Computed values

MgCdTe2 in Cm, Sb substituting for Cd (site 1 of 2), 1 in 12 by r2SCAN meta-GGA → substitution energy 2.49 eV
Ti8MnCu3 in P4/mmm, Pt substituting for Cu (site 1 of 2), 1 in 12 by r2SCAN meta-GGA → substitution energy -1.90 eV
Ti-Nb-Sn compound Ti2NbSn in Ama2, (110) face, 10.7 Å thin film by r2SCAN meta-GGA → electronic DOS in a window of about ±0.2 eV centered on the Fermi energy 1.225 states/eV per atom
Ni5Ga2Sb in I4/mmm by PBEsol+DMFT → largest lasting magnetic moment of any d shell in the paramagnetic regime 0.074 μB, maximum instantaneous local moment of a d shell 0.976 μB, quasiparticle mass enhancement 1.361
Ag2SnSe3 (silver tin selenide) in Fdd2, neutral Ag vacancy (VAg) (site 3 of 3), 24-atom cell, μ_i = μ_i(pure element) by BLYP+D3(BJ) (remark: doubtful: it includes the strain energy of another functional's geometry) → defect formation energy -0.01 eV
MnCu3N (manganese copper nitride) in Pm-3m by optB86b-vdW → total magnetic moment per atom 0.79 μ_B/atom
Lu2TiO5 (lutetium titanium oxide) in P2_1/m, neutral O vacancy (VO) (next to 3 Lu and 1 Ti), 32-atom simulation cell by HSE06 hybrid DFT → calculated largest spacing between adjacent energy levels near the Fermi level 3.217 eV, calculated energy of the lowest unoccupied state relative to the highest occupied state 1.545 eV
RuNi4Si10 in R-3m by HISS → electronic DOS in a window of about ±0.4 eV centered on the Fermi energy 0.165 states/eV per atom
InAl3As4 in P3m1, neutral As vacancy (site 2 of 4), 32-atom cell, from the pure elements by DFT-LDA (remark: doubtful: it includes the strain energy of another functional's geometry) → defect formation energy 3.57 eV
In3GaAs3Sb in Pm, Hf substituting for In (next to 2 As and 2 Sb), 1 in 12 by DFT (PBEsol) (remark: doubtful) → substitution energy 0.43 eV
KHgS (potassium mercury sulfide) in C2/m, (001) face, 14.2 Å thin film by r2SCAN+rVV10 → ionization potential 3.23 eV
Sr8S2TeSe5 in Immm by HSE06 hybrid DFT → atomic volume 30.8 Å^3/atom
Cd7HgS6Se2 in P3m1, substitutional Br on the Se site (BrSe) (next to 4 Cd), site fraction 1/6 by r2SCAN meta-GGA → calculated energy of the lowest unoccupied state relative to the highest occupied state 0.000 eV
Pt-Ni-Al compound Pt3NiAl5 in P3m1 by DFT (PBEsol) → formation energy per atom -0.70 eV atom⁻¹
Ag3AsO4 (silver arsenate) in P-43n, substitutional Cu on the As site (CuAs), site fraction 1/4 by BEEF-vdW (remark: doubtful: it includes the strain energy of another functional's geometry) → substitution energy 5.57 eV
Rh-Pt compound Rh5Pt in P4/mmm, (110) face, 7.6 Å thin film by r2SCAN meta-GGA → work function φ 5.24 eV